DD-r2SCAN run on C-type Y2O3, oxygen-site chlorine, most stable geometry for each charge state (remark: not checked against measurements) finished: relaxation volume of the defect with charge 0 = 13.8 Å^3
r2SCAN run on wurtzite AlN in P63mc, O on N's site next to a vacancy of N, in its lowest form at each charge (remark: not checked against measurements) finished: Ω_rel for q = -1 with EF at the valence-band maximum = 1.8 Å^3, relaxation volume for q = -1, EF at the CBM = -5.0 Å^3, change in formation energy per unit tensile biaxial strain in the (001) plane for charge state -1 with the Fermi level at the valence band maximum = 0 meV/%, rate of change of the formation energy with uniaxial-stress tensile strain along [100], q = -1, Fermi energy at the valence band edge, lowest value over orientations = -40 meV/%, upper limit over orientations of the formation energy vs. tensile strain slope, uniaxial stress along [100], charge -1, Fermi energy at the valence band edge = 20 meV/%
r2SCAN run on rock-salt ZrN in Fm-3m, interstitial F, in the lowest form on its migration path (remark: not checked against measurements) finished: relaxation volume = 11.2 Å^3
HSE06 run on Si, substitutional nitrogen complexed with substitutional zinc, most stable geometry for each charge state finished: Ω_rel for q = -1 with EF at the valence-band maximum = -19.7 Å^3, relaxation volume for q = -1, EF at the CBM = -16.8 Å^3, change in formation energy per unit tensile biaxial strain in the (001) plane for charge state -1 with the Fermi level at the valence band maximum = 151 meV/%, rate of change of the formation energy with uniaxial-stress tensile strain along [110], q = -1, Fermi energy at the valence band edge, lowest value over orientations = 49 meV/%, upper limit over orientations of the formation energy vs. tensile strain slope, uniaxial stress along [110], charge -1, Fermi energy at the valence band edge = 92 meV/%
DD-r2SCAN run on β-Si3N4 in P63/m, vacancy of Si next to interstitial O, in its lowest form at each charge (remark: not checked against measurements) finished: Ω_rel for q = -3 with EF at the valence-band maximum = 7.9 Å^3, relaxation volume for q = -3, EF at the CBM = 1.2 Å^3
r2SCAN run on Al2Ti in Cmmm, off-center Cl on Al's site, the 4j Al site, with the a axis shorter than b finished: Ω_rel (supercell size: 216 sites) = 8.2 Å^3, shortest defect–Ti distance = 2.37 Å, Cl defect-atom offset from the site center, Δr = 0.71 Å, QTAIM charge of the Cl defect atom = -1.03 e
r2SCAN run on sinoite (Si2N2O), silicon-site cobalt, most stable geometry for each charge state (remark: not checked against measurements) finished: Ω_rel for q = -2 with EF at the valence-band maximum = 15.5 Å^3, relaxation volume for q = -2, EF at the CBM = -5.8 Å^3
HSE06 run on hexagonal La2O3, lanthanum-site germanium complexed with an oxygen vacancy, most stable geometry for each charge state (remark: not checked against measurements) finished: Ω_rel for q = -1 with EF at the valence-band maximum = 6.9 Å^3, relaxation volume for q = -1, EF at the CBM = 6.0 Å^3, change in formation energy per unit tensile biaxial strain in the (001) plane for charge state -1 with the Fermi level at the valence band maximum = -61 meV/%, rate of change of the formation energy with uniaxial-stress tensile strain along [100], q = -1, Fermi energy at the valence band edge, lowest value over orientations = -24 meV/%, upper limit over orientations of the formation energy vs. tensile strain slope, uniaxial stress along [100], charge -1, Fermi energy at the valence band edge = -2 meV/%